Simulation summary

formula & case & method & remark & result \\
\hline
otherwise H-covered Si(001)-2×1, with its top layer of Ge & band of the symmetric Ge-Si stretch of Si bonded to two Ge (one mode per cell) at the reacting site after the step SiH2* → Si* + H2(g) (bridging the two atoms of one dimer (Ge and Ge)), 2.4 nm² cell & r2SCAN+rVV10 & not checked against measurements; the product may have lower forms & infrared intensity (per cell, field normal to the surface) 1.1 km/mol \\
hydroxylated α-cristobalite SiO$_{2}$(101) (single silanols, 4.9 OH/nm²) & band of the bend of OH bonded to Hf (one mode per cell) at the reacting site after the step Hf-O-H* + SiH(NMe2)3 → Hf-O-SiH(NMe2)2* + HNMe2 (earlier: HfCl4 binds at O-H and loses Cl as HCl, then H2O replaces the grafted group's Cl with OH, releasing HCl (three times)), 1.6 nm² supercell & GGA-PBEsol & not checked against measurements; the product may have lower forms; less sure, as it couples to atoms that were held & infrared intensity (per cell, field normal to the surface) 5.9 km/mol \\
Ru(0001), with a quarter layer of O in hcp hollows (2×2) & band of the C-H stretch of CH3 bonded to three Ru (the higher in wavenumber of 2 such; one mode per cell) at the reacting site after the step AlMe3 → AlMe2* + Me*, 1.0 nm² supercell & GGA-PBEsol & not checked against measurements; the product may have lower forms & infrared intensity (per cell, field normal to the surface) 0.0 km/mol \\
(0001)-oriented β-Si$_{3}$N$_{4}$ with 6.0 NH$_{2}$ and 6.0 NH surface species per nm² & band of the C-C stretch of CH3 bonded to C (mixed with the wag of CH2 bonded to C and Si; one mode per cell) at the reacting site after the step N-H* + Si(nPr)(OMe)3 → N-Si(nPr)(OMe)2* + MeOH, 1.5 nm² supercell & rev-vdW-DF2 & not checked against measurements; the product may have lower forms & infrared intensity (per cell, field normal to the surface) 0.1 km/mol \\
Ge(100)-(2×1) with 0.5 ML SH and 0.5 ML H (one of each on every dimer, SH all on one side of the row) & band of the Ge-H stretch of GeH bonded to three Ge (4 modes per cell) at the reacting site before the step S-H* + HfCl4 → S-HfCl3* + HCl, 1.3 nm² supercell & rev-vdW-DF2 & not checked against measurements & infrared intensity (per cell, field normal to the surface) 40 km/mol \\
adsorbate-free Co(0001) & band of the Hf-Cl stretch of Cl bonded to Co and Hf (one mode per cell) at the reacting site after the step HfCl4 → HfCl3* + Cl*, 0.8 nm² supercell & r2SCAN+rVV10 & not checked against measurements; the product may have lower forms & infrared intensity (per cell, field normal to the surface) 2.6 km/mol \\
bare β-Ga2O3(010) & band of the Mo-O stretch of O bonded to two Ga and Mo (mixed with the Ga-O stretch of O bonded to two Ga and Mo; skeletal bend at Ga bonded to five O; one mode per cell) at the reacting site after the step MoO2Cl2 → MoO2Cl* + Cl*, 1.4 nm² cell & GGA-PBEsol & not checked against measurements; other bonds also changed, which the equation doesn't show; the product may have lower forms; rough, from few k-points & infrared intensity (per cell, summed over both in-plane directions) 750 km/mol \\
hydroxylated α-Al$_{2}$O$_{3}$(0001) with a bridging OH density of 15.3 nm⁻² & band of the O-H stretch of hydrogen-bonded OH bonded to two Al (one mode per cell) at the reacting site before the step O-H* + O-SiMe2(NMe2)* → (O)2SiMe2* + HNMe2 (earlier: SiMe2(NMe2)2 binds at O-H and loses NMe2 as HNMe2), 1.4 nm² supercell & rev-vdW-DF2 & not checked against measurements & infrared intensity (per cell, field normal to the surface) 480 km/mol \\
Si$_{0.5}$Ge$_{0.5}$(100) in which the dimer Si carries OH and the dimer Ge carries H, alternating sides along the row & band of the Ge-H stretch of GeH bonded to three Si (one mode per cell) at the reacting site after the step O-H* + SiMe3(NMe2) → O-SiMe3* + HNMe2, 1.2 nm² supercell & rev-vdW-DF2 & not checked against measurements; one random arrangement of the alloy; the product may have lower forms & infrared intensity (per cell, field normal to the surface) 18 km/mol \\
GaN(10$\bar{1}$0) passivated with one NH$_{2}$ group on every outermost Ga and one H atom on every outermost N & band of the N-H stretch of weakly hydrogen-bonded NH bonded to three Ga (6 modes per cell), 1.0 nm² supercell & r2SCAN+rVV10 & not checked against measurements & infrared intensity (per cell, field normal to the surface) 58 km/mol \\
amorphous InGaZnO$_{4}$ surface model (OH coverage = 6.9 nm⁻²) & band of the antisymmetric deformation of CH3 bonded to C (mixed with the scissor of CH2 bonded to C and N; 4 modes per cell) at the reacting site before the step O-H* + O-SiH2(NEt2)* → (O)2SiH2* + HNEt2 (earlier: SiH2(NEt2)2 binds at O-H and loses NEt2 as HNEt2), 1.2 nm² supercell & GGA-PBEsol & not checked against measurements; one small patch, and a learned potential made the glass; rough, from few k-points & infrared intensity (per cell, summed over both in-plane directions) 18 km/mol \\
hydroxylated ($\bar{1}$11) face of monoclinic-phase HfO$_{2}$ with singly coordinated OH at 2.3 nm⁻² and bridging OH at 2.3 nm⁻² & band of the antisymmetric Hf-O stretch of OH bonded to two Hf (mixed with the Hf-F stretch of F bonded to Hf and W; one mode per cell) at the reacting site after the step O-H* + WF6 → O-WF5* + HF, 1.3 nm² supercell & r2SCAN+rVV10 & not checked against measurements; other bonds also changed, which the equation doesn't show; the product may have lower forms; less sure, as it couples to atoms that were held & infrared intensity (per cell, field normal to the surface) 3.1 km/mol \\
AlN(10$\bar{1}$0) passivated with one NH$_{2}$ group on every outermost Al and one H atom on every outermost N & band of the antisymmetric N-H stretch of NH2 bonded to Al and Hf (one mode per cell) at the reacting site before the step N-H* + N-Hf(NH2)3* → (N)2Hf(NH2)2* + NH3 (earlier: HfCl4 binds at N-H and loses Cl as HCl, then NH3 replaces the grafted group's Cl with NH2, releasing HCl (three times)), 0.9 nm² supercell & GGA-PBEsol & not checked against measurements; another conformer than in r2SCAN+rVV10; rough, from few k-points & infrared intensity (per cell, summed over both in-plane directions) 8.2 km/mol \\
bare Mo(110) & band of the rock of CH3 bonded to N (the 2nd highest in wavenumber of 4 such; one mode per cell) at the reacting site before the step NMe2* + H* → HNMe2 (earlier: HNMe2 dissociates at a bond to H), 1.1 nm² cell & rev-vdW-DF2 & not checked against measurements & infrared intensity (per cell, field normal to the surface) 0.0 km/mol \\
adsorbate-free Ir(111) & band of the antisymmetric deformation of CH3 bonded to C (4 modes per cell) at the reacting site before the step ZnEt* → Zn* + Et* (earlier: ZnEt2 dissociates at its bond to Et), 1.0 nm² supercell & GGA-PBEsol & not checked against measurements & infrared intensity (per cell, field normal to the surface) 1.5 km/mol \\
adsorbate-free Cu(111) & band of the symmetric N-C stretch of CH3 bonded to N (one mode per cell) at the reacting site after the step SiMe3(NMe2) → SiMe3* + NMe2*, 0.9 nm² supercell & r2SCAN+rVV10 & not checked against measurements; the product may have lower forms & infrared intensity (per cell, field normal to the surface) 11 km/mol \\